Q: What does r2SCAN give for NiIr2F9 (0001) (#150) (top layer half a plane of F, then Ir, 3 F and Ni)?
A: The work function φ is 7.7 eV.

Q: What does r2SCAN give for Ti3AuH3 (100) (#223) (top layer Ti2AuH2, then TiH)?
A: The work function φ is 4.0 eV.